First-principles data

Q: What does r2SCAN meta-GGA give for a (10-10)-oriented surface of MnHfSb2 (manganese hafnium antimonide) in P-3m1 (10.3 Å thick film)?
A: The E_vac − EF is 4.8 eV.

Q: What does WC give for a (110)-oriented surface of Mg-Pd-Zn compound Mg2Pd3Zn in P4/mmm (6.3 Å thick film)?
A: The density of electronic states g(E) within roughly 0.2 eV on either side of the Fermi level is 0.447 states/eV per atom.

Task: estimate the r2SCAN meta-GGA result for Cl on the S site (ClS) in Ag3 S2 Sb1 Se2 in C2 (substituted fraction x = 1/8).
Answer: unit-cell edge length a 13.49 angstrom, b-axis lattice constant 5.830 angstrom, c-axis lattice parameter 5.915 angstrom, mean dopant-site bond length (CN = 4) 2.801 angstrom and ΔV/V (per-atom volumes) 0.641 %

Q: What does DFT (PBEsol) give for the (11-20) surface of TaCo2NiSi5 in P3m1 (5.7 Å film)?
A: The surface energy σ is 2.1 J/m².

Task: estimate the HSE06 hybrid DFT result for S on the P site (SP) in SrRh2P2 (strontium rhodium phosphide) in I4/mmm (substituted fraction x = 1/10) (remark: doubtful: it includes the strain energy of another functional's geometry).
Answer: substitution energy E_sub 0.0 eV

Task: estimate the DFT-LDA result for a neutral Sc monovacancy (VSc) in Sc3ZrO (scandium zirconium oxide) in Pm-3m (cell size N_atoms = 40).
Answer: density of electronic states g(E) within roughly 0.4 eV on either side of the Fermi level 1.304 states/eV per atom

Q: What does r2SCAN+D3(BJ) give for Y on the Ba site (YBa) (site 1 of 2) in Ba2ZnO3 (barium zinc oxide) in C2/c (substituted fraction x = 1/8) (remark: doubtful: it includes the strain energy of another functional's geometry)?
A: The substitution energy E_sub is 0.4 eV.

Task: estimate the HSE06 hybrid DFT result for neutral interstitial O (O(i)) in CsAgO (cesium silver oxide) in I4/mmm (36-atom cell, μi = μi(pure element)) (remark: doubtful: it includes the strain energy of another functional's geometry).
Answer: formation energy 1.0 eV